{"compound": "ordered CaCd0.5Zn0.5Te2", "space_group": "I-4, #82", "method": "PET-OMAD-S (machine-learned potential)", "elastic tensor component C44 [GPa]": 10.62, "Poisson's ratio (Hill)": 0.419, "v_L (polycrystal) [km s⁻¹]": 3.034, "transverse sound velocity v_t of the polycrystalline aggregate [km s⁻¹]": 1.133, "elastic Debye temperature θ_D [K]": 115.4}